AuGaZrO4 (C2/m) was studied in DFT-r2SCAN, where its net moment equals 0.00 μB/atom. As4 Ge3 Mg1 Ni1 (P1) was studied in r2SCAN+rVV10, where its energy of formation equals -0.12 eV/atom. O5 Sb1 Y2 (P21/c) was studied in r2SCAN+rVV10, where its net moment equals 0.00 μB/atom. ScW2N5 (scandium tungsten nitride) (R32) was studied in DFT-r2SCAN, where its energy of formation equals -0.64 eV/atom. As1 Pd1 S1 (P213) was studied in r2SCAN+DMFT at 600 K with a fixed double counting, paramagnetic, where its paramagnet's gap by DMFT equals 0.0 eV, its mass enhancement by DMFT equals 1.06, its electronic heat capacity coefficient γ by DMFT, per formula unit equals 3.6 mJ/(mol K²), its largest instantaneous local moment along one axis by DMFT equals 0.89 μB and its paramagnet's largest lasting local moment along one axis by DMFT equals 0.05 μB. Within DFT-HSE06, MnTcO3 (manganese technetium oxide) (R3c) is found to have a theoretical least direct gap of 2.66 eV and a density of 6.09 g/cm³. Co4RhPt intermetallic (C2) was studied in DFT-r2SCAN, where its net moment equals 1.50 μB/atom. Within DFT-r2SCAN, the (11-20) surface of Ba2MgIrO6 (barium magnesium iridium oxide) (P63mc) is found to have a surface energy of 0.97 J/m2. CuO (C2/c) was studied in r2SCAN+U+rVV10, where its shear modulus equals 50 GPa and its Young's modulus equals 135 GPa. Within r2SCAN+U, NiMn2WO6 (R3) is found to have a volume of 11.2 Å³/atom. Within DFT-r2SCAN, NiPd5Te (P4/mmm) is found to have a volume of 16.4 Å³/atom. Within DFT-r2SCAN, CoNiIr3In2 intermetallic (Cm) is found to have a density of 14.72 g/cm³, an energy above competing phases of 200 meV/atom, a cohesive energy of 5.01 eV/atom and a states at Fermi level of 0.72 per eV per atom.